alpha-TiO [C2/m], +1% biaxial strain in the (001) plane; DFT (LDA) (remark: doubtful); density of states within about 0.2 eV of the Fermi level: 0.417 states/eV per atom
FeCo2Te4 [C2/m]; DFT-PBE; density of states within about 0.2 eV of the Fermi level: 0.685 states/eV per atom; spin polarisation near the Fermi level: -14.38 %; largest spin moment on one atom: 1.275 μB
Nb3Mo2CN4 [Amm2, No. 38], (001) in-plane biaxial strain of -0.75%; DFT-PBE; density of states within about 0.2 eV of the Fermi level: 0.211 states/eV per atom; energy relative to the unstrained cell: 3.001 meV/atom; mean in-plane stress, positive in tension: -5.848 GPa
CsCl-type YRh, under 8 GPa pressure; DFT-r2SCAN (remark: doubtful); density of states within about 0.2 eV of the Fermi level: 0.468 states/eV per atom; mean Fermi velocity: 5.385 10⁵ m/s
InP [P6_3/mmc, No. 194]; RPBE; density of states within about 0.2 eV of the Fermi level: 0.373 states/eV per atom; mean Fermi velocity: 6.249 10⁵ m/s; energy relative to the zinc blende structure: 346.6 meV/atom
IrInAs [F-43m]; TPSS; density of states within about 0.2 eV of the Fermi level: 0.502 states/eV per atom; mean Fermi velocity: 6.065 10⁵ m/s
NbMo [Pm-3m, No. 221]; AM05; density of states within about 0.2 eV of the Fermi level: 0.579 states/eV per atom
Si2CGe [P3m1, No. 156], (0001) in-plane biaxial strain of +3%, no out-of-plane cell relaxation; DFT-PBEsol; density of states within about 0.2 eV of the Fermi level: 0.129 states/eV per atom; mean in-plane stress, positive in tension: 6.546 GPa